* electron-impact ion-pair formation from gas-phase AlH2Cl giving AlH2⁺ and Cl⁻: B2GP-PLYP-D3(BJ)//ωB97X-D3(BJ) (remark: not checked against measurements) thermochemical threshold energy at 0 K 8.63 eV
* H⁻ production by DEA to gas-phase RhH(CO) with Rh(CO) as the neutral fragment: CCSD(T)//ωB97X-D3(BJ) (remark: not checked against measurements; some of this molecule's thresholds have a large triples correction) thermochemical threshold energy at 0 K 2.16 eV
* SH⁺ + Nb(SH)2 + 2e⁻ fragmentation channel of gas-phase Nb(SH)3 under electron impact: r2SCAN-D4//ωB97X-D3(BJ) (remark: not checked against measurements; the neutral has a lower form) thermochemical threshold energy at 0 K 13.95 eV
* electron-impact ion-pair formation from gas-phase IrF3(NH2) giving IrF2(NH2)⁺ and F⁻: CCSD(T)//ωB97X-D3(BJ) (remark: not checked against measurements) thermochemical threshold energy at 0 K 9.16 eV
* the gas-phase ion-pair formation e⁻ + SiH2(OMe) → SiH(OMe)⁺ + H⁻ + e⁻: ωB97M-V//ωB97X-D3(BJ) (remark: not checked against measurements) thermochemical threshold energy at 0 K 9.84 eV
* Br⁻ production by DEA to gas-phase GeOBr2 with GeOBr as the neutral fragment: r2SCAN-D4//ωB97X-D3(BJ) (remark: not checked against measurements) thermochemical threshold energy at 0 K -0.61 eV
* gas-phase dissociative electron attachment e⁻ + B(OMe) → B + OCH3⁻: ωB97M-V//ωB97X-D3(BJ) (remark: not checked against measurements) thermochemical threshold energy at 0 K 4.85 eV
* electron-impact ion-pair formation from gas-phase CHCl giving CCl⁺ and H⁻: PBE0-D3(BJ)//ωB97X-D3(BJ) (remark: not checked against measurements; a ground state's spin is unsure) thermochemical threshold energy at 0 K 11.71 eV
* gas-phase dissociative ionization e⁻ + TiCl3(NEtMe) → TiCl3⁺ + NEtMe + 2 e⁻: B2GP-PLYP-D3(BJ)//ωB97X-D3(BJ) (remark: not checked against measurements) thermochemical threshold energy at 0 K 12.17 eV
* electron-impact ion-pair formation from gas-phase GeF3(OH) giving GeF2(OH)⁺ and F⁻: PBE0-D3(BJ)//ωB97X-D3(BJ) (remark: not checked against measurements) thermochemical threshold energy at 0 K 11.19 eV
* NH2⁺ + CoF2 + 2e⁻ fragmentation channel of gas-phase CoF2(NH2) under electron impact: r2SCAN-D4//ωB97X-D3(BJ) (remark: not checked against measurements) thermochemical threshold energy at 0 K 13.23 eV
* dissociative attachment process e + TiI2 → I + TiI⁻ in the gas phase: r2SCAN-D4//ωB97X-D3(BJ) (remark: not checked against measurements) thermochemical threshold energy at 0 K 2.56 eV